DFT results

We ran DFT-HSE06 on a beryllium-on-molybdenum substitution in 3R-MoS$_2$ and found that its r$_{min}$(Be–S), charge state q = 0 is 2.04 Å, its magnitude of the Be displacement from its lattice site for defect charge 0 is 0.84 Å, its r$_{min}$(Be–S), charge state q = -1 is 2.03 Å, its magnitude of the Be displacement from its lattice site for defect charge -1 is 0.82 Å, its r$_{min}$(Be–S), charge state q = -2 is 2.04 Å and its magnitude of the Be displacement from its lattice site for defect charge -2 is 0.81 Å.

We ran DFT (LDA) on the tetragonal (P42/nmc) phase of ZrO$_2$ doped with Nd on 6.25% of cation sites, with 1.56% of the O sites vacant for charge compensation (clamped to the polar phase's (111) plane at +2% biaxial strain, in its own lowest orientation, one quasi-random Zr30Nd2O63 cell) (remark: the same calculation in r2SCAN+rVV10 missed its lab check; the tetragonal cell is distorted, and is tetragonal only on average) and found that its energy relative to the polar orthorhombic Pca2_1 film is -21.6 meV per formula unit.

We ran r2SCAN+rVV10 on a zero-bias junction of w-Al$_{0.86}$B$_{0.14}$N(0001) with V-terminated VN(111) on both sides (8 cation planes thick, ordered alloy with zigzag chains of the rarer cation, rock-salt VN strained to fit the film, single domain, planes counted from the interface that the polarization points away from) (remark: not checked against measurements; an interface reacted) and found that its average Bader charge of the cations in cation plane 1 is 2.36 e, its average Bader charge of the cations in cation plane 2 is 2.37 e, its average Bader charge of the cations in cation plane 3 is 2.37 e, its average Bader charge of the cations in cation plane 4 is 2.37 e, its average Bader charge of the cations in cation plane 5 is 2.37 e and its average Bader charge of the cations in cation plane 6 is 2.37 e.

We ran r2SCAN+rVV10 on silicon (111) surface, initially bare with a (2×2) adatom and rest-atom structure, with 5.2 × 10¹⁴ I atoms/cm² adsorbed (1.53 nm² cell) (remark: a rebuilt layer, which a real surface needn't reach) and found that its ⟨q$_{Bader}$⟩ before modification, surface Si sites taking up 1 added I is 0.05 e, its final-state mean Bader charge of surface silicon bonded to 1 added I is 0.39 e, its average backbond length to Si before the modification for surface Si bound to 1 of the added I (intact backbonds only) is 2.399 Å and its post-modification average Si–Si back-bond distance (unbroken bonds) at surface Si sites with 1 added I is 2.393 Å.

When aqueous-phase Zr–O bond scission in the ZrO$_2$ cluster model Zr(OH)$_3$-OZr(OH)$_3$ by CH3COOH (3 further explicit waters, etchant at 1 mol/L, a path on which the metal first binds the new group) is calculated with r2SCAN-D4/SMD//B3LYP-D4 (remark: this method missed its lab check; the change with temperature is unreliable; the metal has fewer neighbors than in many solids, so may react far more easily than its film; the metal may hold too few waters; ωB97M-V's barriers on metals are below measured ones; forms with a further bridge, which can be much lower, were left out), the common logarithm of the transition-state theory (TST) rate per bond per second in 1 molar etchant at 80 °C is 6.2.

When Sn_2 cluster on monolayer WS$_2$ (lowest form found, unreacted with the surface) is calculated with rev-vdW-DF2 (remark: the same calculation in r2SCAN+rVV10 missed its lab check), the binding energy per atom relative to isolated adatoms (positive = bound) is 0.88 eV and the energy required to detach a single atom from the cluster onto the bare surface as an isolated adatom is 1.77 eV.

When Mo on Sn's site in rutile SnO2 (space group P42/mnm) (charge +2) is calculated with PBEsol (partly with r2SCAN force constants) + T-matrix (remark: not checked against measurements; the defect's scattering is probably a little low; a charged defect's resonance can depend on the cell's size; the change in the bonds probably reaches beyond the atoms calculated), the f$_{res}$,min from the phonon scattering phase shifts, sharp or broad resonance is 1.9 THz.

When a sodium-on-zinc substitution complexed with an aluminum-on-zinc substitution in cubic ZnS (charge 0, Cs symmetry, local vibrational mode: the 3rd highest of 5 found about its light atoms) is calculated with RPBE at r2SCAN's lattice (remark: the defect has a further local mode, which wasn't calculated), the harmonic wavenumber for a supercell of 64 lattice sites with single-k-point sampling is 424 cm^-1.